Computed values

CdZn3O4 (space group R-3m) / DFT-PBEsol (remark: without LO-TO splitting) / highest zone-center phonon frequency: 502 cm⁻¹
Ga6PN3Sb2 (space group Cm) / DFT-PBEsol / density of states within about 0.4 eV of the Fermi level: 0.219 states/eV per atom / highest zone-centre vibration of the computed cell: 655.1 cm⁻¹
Mg2RuIn (space group P63/mmc) / MACE-MPA-0 (machine-learned potential) / elastic constant C44: 25.96 GPa / Poisson's ratio (Hill average): 0.336 / longitudinal speed of sound in a polycrystal: 4.395 km/s / transverse speed of sound in a polycrystal: 2.183 km/s / elastic Debye temperature: 269.1 K
Cu2InBS4 (space group I-4) / DFT-r2SCAN (remark: without LO-TO splitting) / highest zone-center phonon frequency: 583 cm⁻¹
Hf2ZrS2Se4 (space group C2/m), -1% biaxial strain in the (001) plane / r2SCAN+D3(BJ) / lowest optical phonon at the zone centre (negative if imaginary): 55.61 cm⁻¹
RbAlSi (space group P-6m2) / rSCAN / computed band gap: 0.5 eV
Ti2NbCN2 (space group Imm2) / LDA (VWN) / density of states within about 0.2 eV of the Fermi level: 0.375 states/eV per atom
HfGeSe4 (space group I41/a) / SevenNet-l3i5 (machine-learned potential) / volume: 24 Å³ per atom
Y2CSe (space group P63/mmc) / PET-OMAD-S (machine-learned potential) / formation energy: -1.2 eV per atom
NbWSnP (space group Imm2) / PET-OMat-S (machine-learned potential) / shear modulus (Hill average): 62.98 GPa / Young's modulus (Hill average): 166.6 GPa / Poisson's ratio (Hill average): 0.322 / longitudinal speed of sound in a polycrystal: 4.970 km/s / transverse speed of sound in a polycrystal: 2.545 km/s / elastic Debye temperature: 322.6 K
GaAlPSb (space group P-4m2), at 1.5 GPa / PET-MAD-S 1.6+D3(BJ) (machine-learned potential) / mean lattice thermal conductivity at 300 K: 23.56 W/(m K) / lattice thermal conductivity across the c axis at 300 K: 26.75 W/(m K) / lattice thermal conductivity along the c axis at 300 K: 17.19 W/(m K) / mean lattice thermal conductivity at 300 K with a single isotope of each element: 24.18 W/(m K)
Sc3PtGa3Si2 (space group P-62m) / r2SCAN-L / density of states within about 0.2 eV of the Fermi level: 0.451 states/eV per atom
ScAlN2 (space group R-3m), at 7.5 GPa / DFT-r2SCAN / computed smallest direct gap: 2.989 eV
Cr3SnGe2 (space group P6/mmm) / HSE12s / computed band gap: 0.0 eV
ZrSi (space group Cmcm) / optB88-vdW (remark: doubtful: it includes the strain energy of another functional's geometry) / formation energy: -0.5 eV per atom [observed: ZrSi (FeB type, Pnma): formation enthalpy -37 kcal/mol, or -0.802 eV/atom (298 K)]
Nb4ZnSnC2 (space group P-6m2) / DFT-r2SCAN / formation energy: -0.5 eV per atom
RePtMo2S8 (space group P-6m2) / rVV10 / density of states within about 0.4 eV of the Fermi level: 0.480 states/eV per atom / spin polarisation near the Fermi level: 8.72 % / shear modulus (Hill average): 21.72 GPa / Young's modulus (Hill average): 56.79 GPa / elastic constant C11: 125.2 GPa / elastic constant C12: 64.82 GPa
BAl3P3As (space group Pm) / mTASK / hole mass (harmonic mean over directions): 0.398 m_e
Pb4Cd2S3Se3 (space group C2/m), +1.5% uniaxial strain along [010] / PET-OMat-S (machine-learned potential) / energy relative to the unstrained cell: 1.084 meV/atom / uniaxial stress, positive in tension: 0.885 GPa
WMoRuPt (space group Pmmm), on the lattice of NbMoRuPt / OFR2 / density of states within about 0.2 eV of the Fermi level: 0.571 states/eV per atom / mean Fermi velocity: 5.701 10⁵ m/s
BaAg4La (space group F-43m) / DFT-PBEsol (remark: doubtful) / electron-phonon coupling constant λ: 2.829 / electrons' mean free path at 300 K: 1.045 nm
MnNi3S4 (space group P-43m) / r2SCAN+rVV10 / density of states within about 0.2 eV of the Fermi level: 0.534 states/eV per atom
NaLi3Be2S4 (space group Cm), at 2 GPa / PET-OMAD-S (machine-learned potential) / volume: 15 Å³ per atom
Pb2Si5C (space group Cmm2) / DFT-r2SCAN / density of states within about 0.2 eV of the Fermi level: 0.275 states/eV per atom